First-principles data

Within BEEF-vdW, TaRe$_{2}$S$_{5}$Se in P3m1, no. 156 is found to have a formation energy of -0.52 eV per atom.
Nb$_{2}$ZnC in P6$_{3}$/mmc, no. 194 was studied in PBEsol, where its formation energy equals -0.43 eV per atom.
Within PBEsol, Hg$_{3}$ZnS$_{3}$Te in R3m, no. 160 is found to have a formation energy of -0.28 eV per atom.
Al$_{6}$PAs$_{3}$Sb$_{2}$ in P-4m2, no. 115 was studied in LDA (remark: doubtful: it includes the strain energy of another functional's geometry), where its formation energy equals -0.34 eV per atom.
Sc$_{3}$RhZn$_{2}$ in P4/mmm, no. 123 was studied in r2SCAN, where its formation energy equals -0.64 eV per atom.
Within LAK, BeMg3Se4 in I-42m (remark: doubtful: it includes the strain energy of another functional's geometry) is found to have a formation energy of -1.25 eV per atom.
IrPtSi$_{2}$ in Pmn2$_{1}$, no. 31 was studied in PBEsol, where its formation energy equals -0.79 eV per atom.
TiWSi in Pnma, no. 62 was studied in r2SCAN, where its formation energy equals -0.58 eV per atom.
Within BLYP, ScZn$_{3}$ in P6$_{3}$/mmc, no. 194 (remark: doubtful: it includes the strain energy of another functional's geometry) is found to have a formation energy of -0.33 eV per atom.
BaWS4 in I41/a was studied in HSE06, where its formation energy equals -1.11 eV per atom.
MgIn2Ru3Ir3Sn3 in Imm2 was studied in HSE06, where its formation energy equals -0.32 eV per atom.
Within r2SCAN+rVV10, Al$_{6}$P$_{2}$As$_{3}$Sb in Pmm2, no. 25 is found to have a formation energy of -0.56 eV per atom.